Simulation summary

compound & symmetry & method & remark & E_f [eV per atom] \\
\hline
Na6O2ClBr & P4/mmm & PBE & - & -1.4 \\
PtNi3GeSi3 & Pm, monoclinic & PBE & doubtful: it includes the strain energy of another functional's geometry & -0.5 \\
Mo3Nb3CN5 & P4mm, tetragonal & PBEsol & - & -0.8 \\
AgMg2OH3 & P4/mmm, tetragonal & PBE & doubtful: it includes the strain energy of another functional's geometry & -0.5 \\